First-principles data

first transition state in the aqueous cleavage of the Si-F bond of Si(OH)3-F by OH⁻, 1 further explicit water, etchant at 1 mol/L, associative path; at this point: Si-O forms and H transfer by ωB97M-V/SMD//B3LYP-D4 → Si-F Wiberg bond order (bond to the leaving group) 0.57, intrinsic atomic orbital charge on the central Si 1.96 e, intrinsic atomic orbital charge on the leaving F -0.62 e, Si-O Wiberg bond order (forming bond) 0.16
second transition state in the aqueous cleavage of the Si-F bond of Si(OH)3-F by water, 6 further explicit waters, in pure water, associative path; at this point: H transfer by ωB97M-V/SMD//B3LYP-D4 → Si-F Wiberg bond order (bond to the leaving group) 0.49, intrinsic atomic orbital charge on the central Si 1.93 e, intrinsic atomic orbital charge on the leaving F -0.66 e